Simulation summary

## ZrTiN [Pmmn, No. 59], substitutional P impurity at the N site (PN), 1 out of 8
AM05 results
remark: doubtful: it includes the strain energy of another functional's geometry
substitution energy: 2.61 eV

## Ti2VCN2 [I4mm], P substituting for C, 1 in 5
HSE06 hybrid DFT results
remark: doubtful: it includes the strain energy of another functional's geometry
substitution energy: 2.46 eV

## Sc2Ti2N3 [P-1, No. 2], substitutional S impurity at the N site (SN) (next to 3 Sc and 3 Ti), 1 out of 15
DFT (PBEsol) results
substitution energy: 1.84 eV

## CaIrO4 [P21/c, No. 14], substitutional Ru impurity at the Ir site (RuIr), 1 out of 4
r2SCAN meta-GGA results
remark: doubtful: two programs disagree under PBEsol
substitution energy: -0.73 eV

## monoclinic Ga2S3 [Cc], Bi substituting for S (site 2 of 3), 1 in 18
DFT (PBEsol) results
remark: doubtful
substitution energy: 1.98 eV

## Sn4PtS10 [P-3m1], Sb substituting for S (site 3 of 5), 1 in 30
DFT (PBEsol) results
remark: doubtful: it includes the strain energy of another functional's geometry
substitution energy: 1.85 eV

## M'-lutetium orthotantalate, substitutional Y impurity at the Lu site (YLu), 1 out of 4
PET-OMat-S (machine-learned potential) results
substitution energy: 0.19 eV

## Au2Zn2In [I4/mmm, No. 139], substitutional Sn impurity at the In site (SnIn), 1 out of 5
PET-OMAD-S (machine-learned potential) results
substitution energy: 0.02 eV

## ScRhGe [Pnma, No. 62], substitutional Ti impurity at the Sc site (TiSc), 1 out of 8
vdW-DF3-opt2 results
remark: doubtful: it includes the strain energy of another functional's geometry
substitution energy: 0.80 eV

## AgSbS [Pnma, No. 62], substitutional P impurity at the S site (PS), 1 out of 8
r²SCAN+rVV10 results
substitution energy: 1.16 eV

## Sr2Pd3AuGa4 [P-4m2, No. 115], substitutional Zn impurity at the Ga site (ZnGa) (site 1 of 3), 1 out of 16
DFT (PBEsol) results
substitution energy: 0.40 eV

## 1T-TiS2 [P-3m1], Pt substituting for Ti, 1 in 9
rVV10 results
substitution energy: 3.46 eV

## LiLaPtSn [F-43m], Ir substituting for Pt, 1 in 8
r²SCAN+rVV10 results
substitution energy: 1.29 eV

## Sc2RuBi [P4/mmm, No. 123], substitutional Zr impurity at the Sc site (ZrSc), 1 out of 16
r2SCAN meta-GGA results
substitution energy: 0.45 eV

## InGa4BAs6 [P-4m2, No. 115], substitutional Sn impurity at the In site (SnIn), 1 out of 4
PET-OMAD-S (machine-learned potential) results
substitution energy: 0.42 eV

## Mo7Cr [R-3m, No. 166], substitutional W impurity at the Cr site (WCr), 1 out of 4
SevenNet-l3i5 (machine-learned potential) results
substitution energy: -0.13 eV

## ordered GaP0.75As0.25 [Cmc21, No. 36], substitutional Si impurity at the As site (SiAs), 1 out of 4
DFT (PBEsol) results
substitution energy: 1.42 eV

## ordered Ga0.25Al0.75N [P21, No. 4], substitutional In impurity at the Ga site (InGa), 1 out of 4
PET-OMAD-S+D3(BJ) (machine-learned potential) results
substitution energy: 1.55 eV

## TiNi4Cu [F-43m, No. 216], substitutional Hf impurity at the Ti site (HfTi), 1 out of 4
PET-OMAD-S (machine-learned potential) results
substitution energy: -0.58 eV

## Sn2GeSi3N8 [C2/m, No. 12], substitutional Al impurity at the Si site (AlSi) (6-fold site), 1 out of 6
r2SCAN meta-GGA results
substitution energy: 0.02 eV

## In2GaAl3Sb6 [Pm, No. 6], substitutional Si impurity at the Sb site (SiSb) (site 4 of 6), 1 out of 24
PET-OMat-S (machine-learned potential) results
substitution energy: 0.65 eV

## Ti4Al [C2/c, No. 15], substitutional Sn impurity at the Al site (SnAl), 1 out of 6
mBEEF results
remark: doubtful: it includes the strain energy of another functional's geometry
substitution energy: -0.39 eV

## SrMg2Zn2Ge2 [R-3m], In substituting for Ge, 1 in 8
PET-OMat-S (machine-learned potential) results
substitution energy: 0.09 eV

## Sr2Zn4InAl3 [C222], Ga substituting for Zn (site 2 of 3), 1 in 12
BLYP results
remark: doubtful: it includes the strain energy of another functional's geometry
substitution energy: -0.14 eV